Within rev-vdW-DF2, the reaction Ni(iPr-dad)2(g) + SiCl4(g) + 2 H2(g) → NiSi(s) + 2 CH3C(CH2)NH2(g) + 2 CH2CNH(g) + 3 C2H4(g) + 4 HCl(g) (iPr-dad: 1,4-diisopropyl-1,4-diazabutadiene) (remark: this method missed its lab check, putting depositions too far uphill) is found to have an electronic contribution to the reaction energy of 8.35 eV, a reaction Gibbs energy at 200 °C with all gaseous species at partial pressures of 1 bar of 1.81 eV, a reaction Gibbs energy at 300 °C with all gaseous species at partial pressures of 1 bar of 0.56 eV and a reaction Gibbs energy at 400 °C with all gaseous species at partial pressures of 1 bar of -0.68 eV.
Within r2SCAN+rVV10, sphalerite-type AlN with Cr occupying 50% of the cation sublattice (stress-free, one quasi-random Al24Cr24N48 cell) (remark: an electronic state is unsure) is found to have an average Bader charge per Al atom of 2.49 e, an average Bader charge per Cr atom of 1.51 e and an average Bader charge per N atom of -2.00 e.
gaseous Hf(NEtMe)4 (name: tetrakis(ethylmethylamido)hafnium (TEMAH)) was studied in B2GP-PLYP-D3(BJ)//ωB97X-D3(BJ) (remark: not checked against measurements), where its ionization energy without geometry relaxation equals 7.35 eV and its first adiabatic ionization energy equals 6.81 eV.
the first transition state in the aqueous oxidation of the Si-Si bond of SiH2(OH)-SiH2SiH3 (a cluster model of silicon) by peracetic acid (3 further explicit waters, etchant at 1 mol/L, multistep oxidation; at this point: Si-O forms and 3 H transfers) was studied in ωB97M-V/SMD//B3LYP-D4, where its WBI(Si–Si_leaving) equals 0.94, its partial charge on the central Si from IAO population analysis equals 0.89 e, its IAO charge on the leaving Si equals 0.15 e and its Wiberg bond order of the Si–O bond being formed equals 0.28.
the CH₃N(CH₂)NH₂/Ni(111) adsorption system was studied in rev-vdW-DF2, where its Bader charge on the adsorbate (net) equals -0.10 e, its adsorbate-induced work function change, one adsorbate per 0.85 nm² equals -1.69 eV and its top harmonic vibrational frequency of the adsorbed species equals 3331 cm^-1.
the gas-phase reaction InMe3(SMe2) → InMe3 + Me2S was studied in ωB97M(2)//PBE0-D3(BJ) (remark: this method missed its lab check), where its BDE_298 equals 55.3 kJ mol⁻¹.
Within r2SCAN+rVV10, an Si_Al + C_N complex at the (10-10)-plane 180° domain wall in wurtzite AlN (the zigzag inversion boundary IDB*, charge 0, defect at (0.333, 0.667, 0) and (0.333, 0.667, -0.5) of the non-polar parent's cell, one defect per 93 Å² of wall) (remark: not checked against measurements) is found to have an Eb to the domain wall (positive if attractive) of 0.128 eV and a defect energy offset between the two domains, magnitude of 0.757 eV.
polar orthorhombic (Pca21) HfO2 with Cr on 12.5% of the cation sites and compensating vacancies on 3.12% of the O sites (stress-free, one quasi-random Hf28Cr4O62 cell) was studied in r2SCAN meta-GGA, where its mean strain-clamped static permittivity, electronic plus ionic equals 21.4, its long-axis (a) static dielectric constant, strain-clamped equals 19.7, its constant-strain static dielectric constant, b-axis component equals 21.7 and its static dielectric tensor component ε33 at fixed strain, with 3 along the polar axis c equals 22.7.
Within rev-vdW-DF2, Al(N(CH3)2)(C2H5)2 adsorbed on Al/Sc-terminated Al3Sc(111) is found to have a minimum Al-Al bond length between adsorbate and surface of 2.74 Å, a shortest adsorbate-to-substrate Al–Sc bond distance of 3.03 Å, a shortest adsorbate-to-substrate C–Sc bond distance of 2.82 Å, a shortest adsorbate-to-substrate H–Sc bond distance of 2.23 Å, a shortest adsorbate-to-substrate N–Al bond distance of 2.05 Å and a r_max(Al–C), adsorbate-internal bonds of 2.02 Å.
an isolated neutral H–Lu atom pair (lowest electronic state found, relative to the separate atoms) was studied in scalar-relativistic MP2 (remark: not checked against measurements), where its pair potential V(r) at r = 0.07 Å equals 7825.5 eV, its pair potential V(r) at r = 0.1 Å equals 4467.0 eV, its pair potential V(r) at r = 0.125 Å equals 3068.9 eV, its pair potential V(r) at r = 0.15 Å equals 2211.2 eV, its pair potential V(r) at r = 0.2 Å equals 1240.1 eV and its pair potential V(r) at r = 0.25 Å equals 749.4 eV.
Interstitial nickel (Niᵢ) in monoclinic ZrO₂ (space group P2₁/c, No. 14) (in the lowest form on its migration path) was studied in DFT (PBEsol) (remark: not checked against measurements), where its relaxation volume of the defect with charge 0 equals 5.5 Å^3.
the gas-phase reaction [SnBr4]2 → 2 SnBr4 was studied in CCSD(T)//PBE0-D3(BJ) (remark: the dimer is a loose pair), where its enthalpy of dissociation at 298 K equals 16.1 kJ mol⁻¹.
Within DFT (PBEsol), interstitial carbon (Cᵢ) in HfSi (space group Pnma, No. 62) (remark: not checked against measurements) is found to have a formation energy above that of the most favorable C site, at the Hf-rich extreme where the formation energy of a native defect falls to zero of 2.08 eV, a formation energy above that of the most favorable C site, at the Si-rich extreme where the formation energy of a native defect falls to zero of 0.00 eV and a formation energy relative to the most stable C site, at the midpoint of the chemical potential range of 0.18 eV.
rutile TiO₂ with 2 Ti replaced by Gd and 1 oxygen vacancy in a supercell of 8 formula units (lowest arrangement found, stress-free, space group C2, the ideal rutile cell's axes a ≤ b, single domain at 0 K and fixed strain) was studied in r2SCAN+rVV10 with PBEsol's Born charges and ε∞ (remark: this method missed its lab check; undoped rutile TiO2 comes out much too soft), where its effective k value along c over ±1 MV/cm equals 52.7, its polarization change ΔP along c under an applied field of 1 MV/cm equals 4.57 μC/cm² and its stored energy density at 1 MV/cm along the c axis equals 2.29 J/cm³.
Interstitial aluminum (Alᵢ) in Si₂CN₄ (space group Aea2, No. 41) (with the pure elements as reservoirs) was studied in HSE06 hybrid DFT (remark: a lower state may be missing; not checked against measurements), where its formation energy in the -3 charge state with the Fermi level at the valence band maximum equals 14.91 eV and its formation energy in the -4 charge state with the Fermi level at the valence band maximum equals 20.61 eV.
a free-standing (010) film of 6 cation layers cut from monoclinic (P21/c) HfO2 (at +1.5% biaxial strain, bare) was studied in r2SCAN+rVV10 (remark: not checked against measurements), where its avg. bond length of surface O (CN = 2) equals 1.99 Å, its mean Bader charge qB of μ_2-O at the surface equals -1.24 e, its avg. bond length of surface O (CN = 4) equals 2.23 Å and its mean Bader charge qB of μ_4-O at the surface equals -1.37 e.
the reaction Mo(N(CH3)2)* → Mo* + N(CH3)2* on Mo(111) was studied in RPBE//rev-vdW-DF2, where its Ea from the adsorbed reactant equals 1.29 eV.
Within DFT (PBEsol), a rocksalt-structured MgO/CaO superlattice with (110) interfaces (3 and 1 cation planes in turn, stress-free, space group Pmmm, pseudocubic axes a ≤ b, single domain at 0 K and fixed strain) (remark: not checked against measurements; r2SCAN+rVV10 misses the rise in permittivity seen in real (Be,Mg)O films) is found to have an average static dielectric constant of 16.3, a static dielectric constant along the stacking direction of 13.3, a static dielectric tensor component εaa of 15.1, a static permittivity in the b direction of 15.1 and a total (ionic + electronic) dielectric constant in the c direction of 18.6.
Within HSE06 on r2SCAN+rVV10 geometries, a perovskite SrTiO₃ supercell of 8 formula units with 2 Ti replaced by Ta and 1 Sr removed (lowest arrangement found, stress-free, space group P2) (remark: not checked against measurements) is found to have a computed energy gap of 3.49 eV.
the removal of SH from gaseous V(SH)₂ to leave V(SH) was studied in CCSD(T)//ωB97X-D3(BJ) (remark: not checked against measurements), where its bond dissociation energy D_0 equals 3.56 eV.
Within r2SCAN+rVV10, polar orthorhombic (Pca21) Hf0.5Zr0.5O2 with La on 6.25% of the cation sites and compensating vacancies on 1.56% of the O sites (clamped to the polar phase's (111) plane at +1% biaxial strain, in its own lowest orientation, one quasi-random Hf15Zr15La2O63 cell) is found to have an average effective coordination number of O of 3.3 and an average bond length of O of 2.147 Å.
Within ωB97M-V/SMD//B3LYP-D4, the aqueous cleavage of the Si-O bond of Si(OSi(OH)3)(OH)2-OSi(OH)3 (a cluster model of SiO2) by OH⁻ (3 further explicit waters, etchant at 1 mol/L, associative path) (remark: this method missed its lab check; the change with temperature is unreliable) is found to have a ΔG‡(80 °C, largest rise from reactants or any earlier minimum) of 52.0 kJ mol⁻¹ and a log10 k (Eyring, per bond, k in s⁻¹, 80 °C, 1 M etchant) of 5.2.
The reaction Ru(PhEt)(Et-chd) → Ru(PhEt)* + Et-chd (Ru(PhEt)(Et-chd) = (1-ethyl-1,4-cyclohexadiene)(ethylbenzene)ruthenium) on β-Si₃N₄(0001) surface terminated with 6.0 OH nm⁻² and 6.0 NH nm⁻² (1.50 nm² cell, gas at 10 Pa) was studied in transition-state theory on r2SCAN+rVV10 (remark: this method missed its lab check on sticking probabilities; a lower path may exist; from a constrained structure, not a true saddle; the slab has a lower form; with estimated vibrations), where its log10 of the net rate per site in s⁻¹ at 150 °C, ignoring competing reactions equals -27.6, its log10 of the net rate per site in s⁻¹ at 250 °C, ignoring competing reactions equals -22.8, its log10 of the net rate per site in s⁻¹ at 350 °C, ignoring competing reactions equals -19.5 and its log10 of the net rate per site in s⁻¹ at 450 °C, ignoring competing reactions equals -17.1.
V_O near the a-HfO₂/a-In₂O₃ interface (1.0 Å into the amorphous HfO2 from interface 1, total charge +1, reaction: H in the O vacancy → the vacancy + H on a nearby anion) was studied in r2SCAN + harmonic transition-state theory (remark: one path at one site in one model; only H's modes are counted; no tunnelling; not checked against measurements), where its ratio of forward rate constants for H and D, kf(H)/kf(D), at 125 °C equals 1.6, its ratio of forward rate constants for H and D, kf(H)/kf(D), at 400 °C equals 1.5, its KIE (kH/kD) of the reverse reaction at 125 °C equals 5.1 and its KIE (kH/kD) of the reverse reaction at 400 °C equals 2.6.
The reaction SiH2Cl2(g) → SiH2Cl* + Cl* (dissociative adsorption) at two neighbouring rebonded atoms at a step's foot (bare Ge and bare Ge) on otherwise H-terminated Si(001)-(2×1) with rebonded SB steps (4.73 nm² cell) was studied in r2SCAN+rVV10, where its change in activation energy on including ZPE, with the adsorbed state as the initial state equals -0.02 eV, its zero-point energy correction to the transition-state energy relative to the separated reactants equals -0.02 eV, its change in zero-point energy on adsorption, before reaction equals 0.00 eV and its difference in zero-point energy between the product and the separated reactants (product minus reactants) equals 0.01 eV.
Within RPBE//rev-vdW-DF2, the CHCHC(CHC)CHC/Co(0001) adsorption system (remark: the same calculation in rev-vdW-DF2 missed its lab check) is found to have a formation energy referenced to gas-phase CH₄ and H₂ of 10.66 eV.
the gas-phase dissociative electron attachment e⁻ + SnMeCl → SnMe + Cl⁻ was studied in PBE0-D3(BJ)//ωB97X-D3(BJ) (remark: not checked against measurements), where its thermochemical threshold at 0 K equals 0.46 eV.
Within HSE06 hybrid DFT, a vacancy of Zr in ZrSiO4 (space group I41/amd) (charge +1, spin 1/2, about C1 symmetry, nucleus: Si with 4 O at 1.60 to 1.70 Å, 1.7 Å from the atom with the most spin) (remark: the state is in doubt) is found to have a ∫(ρ↑ − ρ↓) dV over the atom's Voronoi cell of -0.005 electrons, a PAW-sphere s spin population of the atom of -0.004 electrons, a p-projected spin magnetization within the atom's PAW sphere of -0.009 electrons and an atomic d spin population ρd (PAW sphere) of 0.002 electrons.
Within scalar-relativistic r2SCAN, an isolated neutral Cl–Cl atom pair (lowest electronic state found, spin-unrestricted) is found to have a number of spin-up minus spin-down electrons with the atoms 1 Å apart of 0.00, a number of spin-up minus spin-down electrons with the atoms 1.1 Å apart of 0.00, a number of spin-up minus spin-down electrons with the atoms 1.2 Å apart of 0.00, a number of spin-up minus spin-down electrons with the atoms 1.3 Å apart of 0.00, a number of spin-up minus spin-down electrons with the atoms 1.4 Å apart of 0.00 and a number of spin-up minus spin-down electrons with the atoms 1.5 Å apart of 0.00.
Within r2SCAN meta-GGA, the all-(111) fcc Ir/rock-salt TaN/fcc Ir junction with 7 atomic planes of Ta-terminated TaN (listed from the bottom up, matched at 4:3:4 surface cells, strained by up to 0.7%, each crystal's close-packed rows turned from the last one's by 30° then 30°, the two leads twinned) (remark: an idealized interface) is found to have an interlayer separation, lower iridium to TaN of 2.22 Å, a shortest Ir-N distance across the bottom TaN/Ir interface of 3.58 Å and a shortest Ir-Ta distance across the bottom TaN/Ir interface of 2.47 Å.
Within DLPNO-CCSD(T)/CBS//B3LYP-D4 plus ωB97M-V/SMD solvation, the aqueous cleavage of the Si-H bond of SiH(SiH3)2-H (a cluster model of silicon) by OH⁻ (3 further explicit waters, etchant at 1 mol/L, associative path) (remark: this method missed its lab check) is found to have a ΔG‡(25 °C, largest rise from reactants or any earlier minimum) of 76.2 kJ mol⁻¹ and a log10 k (Eyring, per bond, k in s⁻¹, 25 °C, 1 M etchant) of -0.5.
OH adsorbed on 4H-SiC(0001), with one OH on each top Si atom (coverage 1.02 per nm², intact) was studied in r2SCAN+rVV10 (remark: a self-trapped state could be lower; the gap nearly closes, so it's sensitive to the cell and method; an idealized termination; at best metastable, as a reacted form is lower in r2SCAN+rVV10), where its d_min(H···O) for O-H···O hydrogen bonds donated by the surface equals 1.37 Å and its largest O-H bond length change upon adsorption equals -0.015 Å.